First-principles data

When a Ga atom (with a share of the trapped electrons; neighbours O at 1.88, 1.88 and 1.97 Å; nearest metal Ga at 2.45 Å; 3.74 Å from the defect) at interstitial H (charge -1; as a hydroxyl; nearest metals Ga at 2.3 Å, Ga at 2.5 Å, Ga at 2.7 Å, Ga at 2.8 Å and Ga at 3.0 Å) in non-crystalline Ga2O3 is calculated with DFT (r2SCAN) (remark: not checked against measurements; a learned potential made the glass; metals trap two of the electrons; includes a lasting rearrangement of the glass; without the cell's charged background, about 0.2 eV higher per unit of positive charge; with the core hole its sign may differ), the initial-state chemical shift of the Ga 1s binding energy from its mean in the defect-free film is -0.05 eV and the initial-state ΔBE(Ga 1s) vs. the same atom without the defect is -0.22 eV.

We ran DFT (r2SCAN) on a Ga atom (bonded to 4 O; 3.23 Å from the defect) at interstitial H (charge -1; as H on metal; nearest metals In at 1.8 Å, Ga at 2.9 Å, Ga at 3.0 Å, Ga at 3.2 Å and Ga at 3.3 Å) in amorphous InGaO_x (In/Ga = 1/1) (remark: not checked against measurements; a learned potential made the glass; usually not the lowest form at this charge; without the cell's charged background, about 0.2 eV higher per unit of positive charge; with the core hole its sign may differ) and found that its initial-state chemical shift of the Ga 1s binding energy from its mean in the defect-free film is 0.01 eV and its initial-state ΔBE(Ga 1s) vs. the same atom without the defect is -0.23 eV.

We ran DFT (r2SCAN) on a Ga atom (bonded to 5 O; to 4 O without the defect; 2.29 Å from the defect) at interstitial H (charge -1; as a hydroxyl; nearest metals Ga at 2.3 Å, Ga at 2.7 Å, Ga at 2.7 Å, Ga at 2.7 Å and In at 2.8 Å) in amorphous InGaO_x (In/Ga = 1/5) (remark: not checked against measurements; a learned potential made the glass; metals trap two of the electrons, and in HSE06 such forms are almost never as stable as charge +1; includes a lasting rearrangement of the glass; without the cell's charged background, about 0.2 eV higher per unit of positive charge; with the core hole its sign may differ) and found that its initial-state chemical shift of the Ga 1s binding energy from its mean in the defect-free film is -0.09 eV and its initial-state ΔBE(Ga 1s) vs. the same atom without the defect is 0.21 eV.

We ran DFT (r2SCAN) on a Ga atom (neighbours O at 1.84, 1.85, 1.88, 1.95 and 2.07 Å; nearest metal Ga at 2.84 Å) in amorphous InGaO_x (In/Ga = 1/2) (quenched structure 4, no defects) (remark: not checked against measurements; a learned potential made the glass) and found that its initial-state chemical shift of the Ga 1s binding energy from its mean in the defect-free film is -0.18 eV.

When a Ga atom (bonded to 6 O; 3.73 Å from the defect) at an O vacancy (charge +2; the missing O was bonded to 4 In; nearest metals In at 2.2 Å, In at 2.4 Å, In at 2.6 Å, In at 2.7 Å and In at 3.5 Å) in amorphous InGaO_x (In/Ga = 2/1) is calculated with DFT (r2SCAN) (remark: not checked against measurements; a learned potential made the glass; without the cell's charged background, about 0.2 eV higher per unit of positive charge; with the core hole its sign may differ), the initial-state chemical shift of the Ga 1s binding energy from its mean in the defect-free film is -0.12 eV and the initial-state ΔBE(Ga 1s) vs. the same atom without the defect is 0.18 eV.